Computed values

Formula  Space group  Method  Result
RaIn2Po4  I422  r²SCAN+rVV10  main component Vzz of the EFG tensor at Ra 3.81 ×10²¹ V/m²; EFG asymmetry (Ra) 0.00; main component Vzz of the EFG tensor at In 0.73 ×10²¹ V/m²; EFG asymmetry (In) 0.46; absolute value of eQV_zz/h at the indium nucleus 13.7 MHz; highest nuclear quadrupole resonance frequency of indium 2.25 MHz
NbVC  P3m1  r2SCAN meta-GGA  ε2 at 0.5 eV excluding the intraband (Drude) term 69; ε2 at 0.75 eV excluding the intraband (Drude) term 50; ε2 at 1 eV excluding the intraband (Drude) term 37; ε2 at 1.25 eV excluding the intraband (Drude) term 31; ε2 at 1.5 eV excluding the intraband (Drude) term 29; ε2 at 2 eV excluding the intraband (Drude) term 26
RbCuMoCl6  C2  r²SCAN+U+rVV10 shifted to the HSE06 gap  refractive index along the b axis at 589 nm 1.69; n (λ = 589 nm, E at 11° to c) 1.81; principal refractive index at 589 nm (15° from a) 2.27
Ni3SnS4  C2  r2SCAN meta-GGA  volume scaling exponent of the magnetic moment 3.63; bulk modulus 67.3 GPa
ScNi2Sb2  P4/nmm  r2SCAN meta-GGA  ε2 at 0.5 eV excluding the intraband (Drude) term 42; ε2 at 0.75 eV excluding the intraband (Drude) term 25; ε2 at 1 eV excluding the intraband (Drude) term 29; ε2 at 1.25 eV excluding the intraband (Drude) term 28; ε2 at 1.5 eV excluding the intraband (Drude) term 28; ε2 at 2 eV excluding the intraband (Drude) term 17
Mg30NiVO32  P4/mmm  r²SCAN+U  effective mass of holes in the c direction 40 m_e
Sr2Ir2GaSi  P4mm  r2SCAN meta-GGA  V/N 23.2 Å³/atom
TiP2S8  P-4n2  r²SCAN+rVV10  main component Vzz of the EFG tensor at Ti -3.14 ×10²¹ V/m²; EFG asymmetry (Ti) 0.24; absolute value of eQV_zz/h at the titanium nucleus 18.7 MHz; highest nuclear quadrupole resonance frequency of titanium 3.99 MHz; main component Vzz of the EFG tensor at P -4.08 ×10²¹ V/m²; EFG asymmetry (P) 0.63